## Ba2Au2SbAs [P-6m2]
r²SCAN+rVV10 results
shear modulus: 32.2 GPa
Young's modulus: 81.3 GPa
Poisson ratio: 0.26
density: 8.30 g/cm³
hydrostatic bulk modulus: 53.8 GPa
universal anisotropy index: 0.25

## CaZnAl [Pnma]
r²SCAN results
elastic constant (C44): 57.3 GPa
elastic constant (C55): 32.7 GPa
elastic constant (C66): 31.2 GPa

## CaZrBi [I4/mmm]
r²SCAN+rVV10 results
quadrupole coupling size (Zr): 20.9 MHz
highest NQR line (Zr): 5.69 MHz
field gradient Vzz (Bi): 4.89 ×10²¹ V/m²
field gradient's asymmetry (Bi): 0.00
quadrupole coupling size (Bi): 49.9 MHz
highest NQR line (Bi): 8.31 MHz

## Co3Se8 [R-3]
r²SCAN results
Curie temperature: 121 K
mean field temperature: 171 K
Curie Weiss temperature: 171 K
magnon bandwidth: 402 meV

## ScTaPd6 [P4/mmm]
r²SCAN results
nearest neighbours (Pd–Pd): 2.75 Å
nearest neighbours (Ta–Pd): 2.75 Å
nearest neighbours (Sc–Pd): 2.79 Å

## Y2Co3Si [P63/mmc]
r²SCAN results
nearest neighbours (Co–Co): 2.48 Å
nearest neighbours (Co–Si): 2.60 Å
nearest neighbours (Y–Co): 2.99 Å

## Ca8In2SiN4 [Ibam]
r²SCAN results
volume: 22.6 Å³/atom

## Sc2MgGa2 [P4/mbm]
r²SCAN results
interband ε2 (3 eV): 9.7
interband ε2 (5 eV): 11

## BaV(SO4)2 [R-3]
HSE results
theoretical band gap: 4.76 eV

## Cs3NbF6 [P-1]
r²SCAN results
nearest neighbours (Nb–F): 2.07 Å
nearest neighbours (Cs–F): 2.87 Å

## argyrodite Li6O(PO4)Cl
GW (G₀W₀@r²SCAN) results
theoretical band gap: 9.01 eV

## Ti2ON2 [P1]
r²SCAN results
electron mass (at 10° from the normal to the bc plane): 0.90 m_e
electron mass (at 10° from [011]): 0.96 m_e
electron mass (at 3° from [01−1]): 1.2 m_e

## Cs3PaSe4 [Cmmm]
r²SCAN+rVV10 results
nearest neighbours (Pa–Se): 2.67 Å
nearest neighbours (Cs–Se): 3.44 Å

## NaCuGa2Se4 [I-4]
r²SCAN+SOC results
valence split off energy: 0.13 eV
valence spin splitting: 19 meV
valence spin splitting coefficient α: 0.21 eV Å
conduction spin splitting: 0.00 meV
conduction spin splitting coefficient α: 0.07 eV Å

## Cu10Mn2Fe3Sn5S20 [I222]
r²SCAN results
electrons per atom (filled shells, Sn 5s): 1.3
band centre from the valence band top (filled shells, Sn 5s): -8.88 eV
electrons per atom (filled shells, Sn 5p): 2.0
electrons per atom (filled shells, S 3p): 4.8
band centre from the valence band top (filled shells, S 3p): -4.15 eV

## Ti6Rh7Al16 [Fm-3m]
r²SCAN results
volume: 15.1 Å³/atom